Q: What does r2SCAN molecular dynamics give for the recoil ejection of Br from the surface of (110) surface of aluminum, initially bare, with 4.4 bromine atoms added per square nanometer (outermost Br coordinated to 1 Al of the surface, one run after a 3.873 eV kick straight out along the normal, lateral cell area 0.90 nm², 0 K)?
A: The angle of its flight from the normal (as the BrAl comes clear) is 5 degrees, the kinetic energy of its lateral motion (as the BrAl comes clear) is 0.00 eV, the kinetic energy of its rotation and vibration (as the BrAl comes clear) is 0.91 eV, the kinetic energy of the slab (as the BrAl comes clear) is 0.22 eV and the largest displacement in the slab (as the BrAl comes clear) is 0.20 Å.

Task: estimate the DD-r2SCAN result for the (Zn_Ga–Mg_Ga) defect complex in beta-Ga2O3 in C2/m (most stable configuration of each charge state) (remark: the spin is unsure; the supercell may bias an open shell's anisotropy; not checked against measurements).
Answer: lowest principal value of the elastic dipole (positive if it expands the crystal) (charge 0) 6.3 eV, middle principal value of the elastic dipole (positive if it expands the crystal) (charge 0) 9.6 eV and highest principal value of the elastic dipole (positive if it expands the crystal) (charge 0) 13.0 eV

Q: What does hybrid DFT (HSE06) give for Al on Si's site next to interstitial F in 4H-SiC in P63mc (on the hexagonal site of Si, net spin 1 μB at charge -1 and 0 μB at charge -2) (remark: one charge is never the lowest (negative U); the pair isn't bound at some charges; from an extrapolated curve; such values missed their lab check)?
A: The relaxation energy (charge -1, from the geometry of charge -2) is 0.66 eV and the Huang Rhys factor (charge -1, from the geometry of charge -2) is 17.

Task: estimate the HSE06-D3(BJ)//r2SCAN+rVV10 result for the reaction O-Ta(NMe2)4* + H2O → O-Ta(NMe2)3(OH)* + HNMe2 (co-reactant's ligand exchange; following O-H* + Ta(NMe2)5 → O-Ta(NMe2)4* + HNMe2; the grafted Ta is bonded to one O of the surface) on hydroxylated (0001) slab of hexagonal La2O3 bearing 10.0 OH per square nanometer of surface (1.20 nm² surface cell) (remark: r2SCAN+rVV10 missed its lab check on barriers; a higher saddle may lie on the way; the barrier may be largely the molecule's release from another site).
Answer: activation barrier (from the adsorbed state) 0.94 eV, transition-state energy (relative to the separated reactants) 0.13 eV and reverse barrier (from the adsorbed products) 1.10 eV

Task: estimate the rev-vdW-DF2 result for an ordered monolayer of the carboxylic acid C7H6O2 (R-COOH → RCOO* + H*, R = phenyl, H* on a surface anion) on bare rutile TiO2(110) (5.23 molecules per nm², 2 per cell) (remark: sensitive to the slab's thickness; not every molecule is bonded to the surface; protons moved, so the layer isn't quite the equation's product).
Answer: mean number of bonds to the surface 1 per molecule and mean bond length from the molecule's O to the surface's Ti 2.06 Å

Q: What does r2SCAN with HSE06 band edges give for the point defect Fe_Mg in ordered Mg0.25Zn0.75Se in P-43m (ordered phase of the alloy) (remark: less sure for a partly filled d or f shell; the host's gap may be too narrow; this method missed its lab check)?
A: The transition level above valence band (+1/0) is 0.99 eV and the transition level below conduction band (+1/0) is 1.65 eV.

Q: What does ωB97X-D3(BJ) give for the gas-phase abstraction pathway from SiH2Cl2 + Br to SiHCl2 + HBr?
A: The Si-H distance (reacting bond in the first reactant) is 1.47 Å, the Si-H Mayer bond order (reacting bond in the first reactant) is 0.94 and the Hirshfeld charge on the Si in the first reactant is 0.35 e.

Q: What does DFT (r2SCAN) give for ordered Cr-for-Cu substitution (1 per 16 Cu sites) in Cu in Fm-3m (charge-neutral Cu15Cr supercell (Im-3m) under uniaxial tensile stress along [110])?
A: The strain energy (at 8.8% tensile strain) is 23.0 meV/atom and the strain energy (at 10% tensile strain) is 26.9 meV/atom.